Calculated properties

K$_{4}$ZnSb$_{2}$ (R$\bar{3}$m) | PET-OMAD-S+D3(BJ) (machine-learned potential) | frequency of the lowest Γ-point optical mode (negative values denote imaginary frequencies) 21.42 cm^-1
K$_{2}$GaH$_{5}$ (P4/mmm) | N12 | frequency of the lowest Γ-point optical mode (negative values denote imaginary frequencies) 87.30 cm^-1 | direction-averaged optical dielectric constant 3.384 | mean long-wavelength refractive index 1.840
Ba$_{2}$CrSbSO$_{5}$ (I4mm) | r²SCAN | frequency of the lowest Γ-point optical mode (negative values denote imaginary frequencies) -70.83 cm^-1
Sc$_{2}$HfN (Immm), (001)-plane biaxial strain: +2.4% | r²SCAN | frequency of the lowest Γ-point optical mode (negative values denote imaginary frequencies) 146.2 cm^-1
NaLiSn$_{2}$Br$_{6}$ (R3) | HISS+SOC | frequency of the lowest Γ-point optical mode (negative values denote imaginary frequencies) 34.73 cm^-1
MgCdSe2 (R3m) | PBEsol | frequency of the lowest Γ-point optical mode (negative values denote imaginary frequencies) 29.52 cm^-1
LaZnGe (P4/nmm) | HISS | frequency of the lowest Γ-point optical mode (negative values denote imaginary frequencies) 42.17 cm^-1
SrAl$_{2}$Te$_{4}$ (Cccm) | PBEsol | frequency of the lowest Γ-point optical mode (negative values denote imaginary frequencies) 36.84 cm^-1 | direction-averaged optical dielectric constant 7.824 | lattice thermal conductivity (κ$_{xx}$ + κ$_{yy}$ + κ$_{zz}$)/3 at 300 K 1.576 W/(m·K) | isotropic average of the lattice thermal conductivity tensor at 300 K in the absence of isotopic disorder 1.589 W/(m·K) | mean long-wavelength refractive index 2.797
YZrNi4Al2 (P-6m2) | HSE06 | frequency of the lowest Γ-point optical mode (negative values denote imaginary frequencies) 99.66 cm^-1
cubic hafnium(IV) nitride (I$\bar{4}$3d) | r²SCAN | frequency of the lowest Γ-point optical mode (negative values denote imaginary frequencies) 91.56 cm^-1
RuCu (Pmma) | HSE06 | frequency of the lowest Γ-point optical mode (negative values denote imaginary frequencies) 104.0 cm^-1
KAsF6 (R-3), +3% uniaxial strain along [0001], other dimensions held | r²SCAN | frequency of the lowest Γ-point optical mode (negative values denote imaginary frequencies) 62.62 cm^-1 | direction-averaged optical dielectric constant 1.938 | mean long-wavelength refractive index 1.392 | n$_{e}$ − n$_{o}$ 0.009